With HSE06, we obtain for interstitial H in amorphous In-Sb oxide (In:Sb = 5:1) (mean over 4 sites with 3 In around the hydroxyl's O) (remark: a learned potential made the glass; not checked against measurements) a lowest single-hop barrier (charge +1, the proton moves to another O) of 0.66 eV. With r2SCAN, we obtain for Co_Ga at an (a+c)-type threading mixed dislocation in GaN (P63mc) (Burgers vector 1/3⟨11-23⟩, line along [0001], glide plane (1-100), lowest core structure found, one defect per 10.4 Å of line) (remark: this method missed its lab check in Si; an electronic state is unsure; may not be converged with the cell's size) a binding energy to the dislocation (positive if they attract, Fermi level at mid-gap, charge 0 at the core and -1 in the bulk) of 1.48 eV, a binding energy to the dislocation (positive if they attract, charge +1) of 1.82 eV, a binding energy to the dislocation (positive if they attract, charge 0) of 1.40 eV and a binding energy to the dislocation (positive if they attract, charge -1) of 1.03 eV. Calculations on the band of the O-H stretch of hydrogen-bonded OH bonded to Hf and Si (one mode per cell) at the reacting site after the step Ge-O-H* + HfCl4 → Ge-O-HfCl3* + HCl (earlier: GeCl4 binds at O-H and loses Cl as HCl, then H2O replaces the grafted group's Cl with OH, releasing HCl (three times)) on (101) surface of α-cristobalite SiO2 with 4.9 Q³ silanols/nm² (1.6 nm² cell) with r²SCAN+rVV10 (remark: not checked against measurements; the product may have lower forms) yield an infrared intensity (per cell, field normal to the surface) of 0.7 km/mol. Calculations on a short-circuited asymmetric capacitor of tetragonal BaTiO3 (001) (P4mm) on SrRuO3(001) with SrO termination, topped by Ag(001) (17 cation planes thick, ending in TiO2, cubic perovskite SrRuO3 and fcc Ag strained to fit the film, abrupt single-domain model, polarized away from the top interface, reached by spontaneous reversal from the opposite polarity) with r²SCAN+rVV10 (remark: not checked against measurements; sensitive to spin; carriers spilled into the film in r2SCAN+rVV10, so barriers and fields reflect a pinned band edge, not the interface) yield an out-of-plane electric field in the film (negative if it opposes the polarization) of 0.5 MV/cm.